Simulation summary

## SrCaLaBiO6 in #7
r2SCAN results
formation energy from the elements: -2.65 eV/atom

## Sb3Te2 in P-3m1, wavelength: 633, thickness: 10
r2SCAN+rVV10 results
R(633 nm): 72 %
plasmonic figure of merit −ε′/ε″ at 633 nm: 0.26
lightness in CIE L*a*b* colour space: 88
CIELAB a*: 1
b* component in CIE L*a*b* color space: -3
C* (CIE L*C*h): 3